First-principles data

Task: estimate the r²SCAN result for In2BPAs2 (Imm2).
Answer: density of states within about 0.2 eV of the Fermi level 0.031 states/eV per atom

Q: What does LDA give for a (100) slab of Ti$_{2}$IrSi$_{2}$ (P4/mbm) (12.2 Å film)?
A: The density of states within about 0.2 eV of the Fermi level is 0.561 states/eV per atom.

Task: estimate the r²SCAN+SOC result for Sc$_{3}$Te$_{2}$Se$_{2}$ (C2/m).
Answer: density of states within about 0.2 eV of the Fermi level 0.341 states/eV per atom

Q: What does r²SCAN+D3(BJ)-ATM give for Ta2Ti3C5 (Immm)?
A: The density of states within about 0.2 eV of the Fermi level is 0.268 states/eV per atom.

Task: estimate the PBEsol result for a (11$\bar{2}$0) slab of Hf$_{2}$AlN (R$\bar{3}$m) (6.3 Å film).
Answer: density of states within about 0.2 eV of the Fermi level 0.579 states/eV per atom

Task: estimate the PBEsol+D3(BJ) result for a (100) slab of SrAu$_{2}$Zn$_{2}$ (I4/mmm) (4.2 Å film).
Answer: density of states within about 0.2 eV of the Fermi level 0.405 states/eV per atom

Task: estimate the PBEsol result for a (110) slab of La$_{2}$AsSe (P4/mmm) (9.1 Å film) (remark: doubtful).
Answer: density of states within about 0.2 eV of the Fermi level 0.344 states/eV per atom

Q: What does LDA give for a (0001) slab of Au$_{6}$GeBi$_{2}$ (P$\bar{3}$m1) (11.6 Å film)?
A: The density of states within about 0.2 eV of the Fermi level is 0.384 states/eV per atom.

Q: What does r²SCAN+SOC give for a (11$\bar{2}$0) slab of Ta$_{2}$Nb$_{2}$CN$_{3}$ (P$\bar{3}$m1) (6.1 Å film)?
A: The density of states within about 0.2 eV of the Fermi level is 0.520 states/eV per atom.

Task: estimate the PBEsol result for a (100) slab of TiNiGeSi (Pmn2$_{1}$) (7.7 Å film).
Answer: density of states within about 0.2 eV of the Fermi level 0.532 states/eV per atom

Q: What does PBEsol give for a film, in (101) orientation, of tungsten digermanide (about 12 Å thick, with Al for the outermost Ge)?
A: The density of states within about 0.2 eV of the Fermi level is 0.565 states/eV per atom.

Task: estimate the PBEsol result for a (11$\bar{2}$0) slab of LaIrAs$_{2}$ (R$\bar{3}$m) (6.1 Å film).
Answer: density of states within about 0.2 eV of the Fermi level 0.651 states/eV per atom

Task: estimate the r²SCAN result for a film, in (100) orientation, of ZrPd$_{2}$Al$_{5}$ (about 10 Å thick (on the ordered crystal's own axes), with Cd for the outermost Al).
Answer: density of states within about 0.2 eV of the Fermi level 0.480 states/eV per atom

Task: estimate the r²SCAN result for Pt8Ge (I4/mmm).
Answer: density of states within about 0.2 eV of the Fermi level 0.967 states/eV per atom

Q: What does r²SCAN give for the (110) surface of Mg4ZrZn5 (P4/mmm) (9.1 Å film)?
A: The density of states within about 0.2 eV of the Fermi level is 0.432 states/eV per atom.

Task: estimate the HSE06 result for the (110) surface of AgSn4Se5 (I4/m) (19.6 Å film).
Answer: density of states within about 0.2 eV of the Fermi level 0.265 states/eV per atom